Simulation summary

Calculations on the Ti-Mo-Rh compound Ti₂Mo₂Rh [I4/mmm, #139] with WC yield a density of states within about 0.4 eV of the Fermi level of 0.548 states/eV per atom.
With DFT-HSE06, we obtain for Zn replacing Ag (next to 6 Ag and 6 Al) in Ni-Ag-Al compound NiAg₂Al₅ [R3m, #160] (sublattice concentration 1/8) a density of states within about 0.4 eV of the Fermi level of 0.316 states/eV per atom.